Relaxed structures from a DFT study of the gas-phase oxidative addition Ru(CH3)Cp(CO) + GeH4 → RuH(GeH3)(CH3)Cp(CO)

They can include metastable forms and fragments. Learned potentials proposed many of the starting structures.

A free molecule (7 C, 1 Ge, 12 H, 1 O and 1 Ru atoms, singlet), relaxed in ωB97X-D3(BJ):
22
pbc="F F F"
Ru 0.12 -0.246 -0.029
C -0.722 -2.038 -0.829
H -1.175 -2.606 -0.001
H 0 -2.693 -1.335
H -1.509 -1.784 -1.555
C -0.168 1.109 1.714
H 0.601 1.277 2.466
C -0.351 1.871 0.521
H 0.241 2.732 0.215
C -1.483 1.338 -0.18
H -1.883 1.705 -1.123
C -1.993 0.256 0.586
H -2.839 -0.373 0.31
C -1.185 0.099 1.753
H -1.335 -0.635 2.543
C 1.413 -1.419 0.574
O 2.198 -2.16 0.966
Ge 2.07 0.774 -1.093
H 3.028 -0.205 -1.796
H 2.897 1.489 0.006
H 1.679 1.862 -2.117
H 0.397 -0.352 -1.593
